Calculated properties

Within hybrid DFT (HSE06), a Cl substitutional on As in zincblende gallium arsenide (#216) (charge +1, spin 1/2, about C3v symmetry, nucleus: As with 4 Ga at 2.45 Å, 6.16 Å from the atom with the most spin, mean of 3 alike) (remark: this charge is never the stable one; the isotropic part lacks core polarization; in a test radical the isotropic part was over 25% off the all-electron value) is found to have an isotropic ⁷⁵As hyperfine coupling a of 82.2 MHz and an axial ⁷⁵As hyperfine coupling b (A∥ = a + 2b) of 6.16 MHz.

The As-H pair (As(Si)–H(i)) in α-quartz silica (charge +1, spin 1/2, about C1 symmetry, nucleus: As with 4 O at 1.71 to 2.20 Å, part of the defect and with the most spin) was studied in r²SCAN on HSE06 geometries (remark: this charge is never the stable one; the isotropic part lacks core polarization; in a test radical the isotropic part was over 25% off the all-electron value), where its isotropic ⁷⁵As hyperfine coupling a equals 3974 MHz and its axial ⁷⁵As hyperfine coupling b (A∥ = a + 2b) equals 106 MHz.

Within hybrid DFT (HSE06), As on O's site in wurtzite ZnO (P63mc) (charge +1, spin 1, about C1 symmetry, nucleus: As with 4 Zn at 2.35 to 2.47 Å, part of the defect and with the most spin) (remark: the isotropic part lacks core polarization; in a test radical the isotropic part was over 25% off the all-electron value) is found to have an isotropic ⁷⁵As hyperfine coupling a of -90.4 MHz and an axial ⁷⁵As hyperfine coupling b (A∥ = a + 2b) of -111 MHz.

The As-Zn pair (As(Si)–Zn(Si)) in c-silicon (charge 0, spin 1/2, about Cs symmetry, nucleus: As with 3 Si at 2.39 Å and 1 Zn at 2.45 Å, part of the defect, 3.93 Å from the atom with the most spin) was studied in PBEsol on HSE06 geometries (remark: the isotropic part lacks core polarization; in a test radical the isotropic part was over 25% off the all-electron value), where its isotropic ⁷⁵As hyperfine coupling a equals -11.5 MHz and its axial ⁷⁵As hyperfine coupling b (A∥ = a + 2b) equals 2.49 MHz.

Within PBEsol on HSE06 geometries, an As substitutional on Al in wurtzite aluminum nitride (#186) (charge -3, spin 1/2, about C1 symmetry, nucleus: As with 1 N at 2.01 Å and 2 Al at 2.52 to 2.58 Å, part of the defect and with the most spin) (remark: this charge is never the stable one; the isotropic part lacks core polarization; in a test radical the isotropic part was over 25% off the all-electron value) is found to have an isotropic ⁷⁵As hyperfine coupling a of 140 MHz and an axial ⁷⁵As hyperfine coupling b (A∥ = a + 2b) of 168 MHz.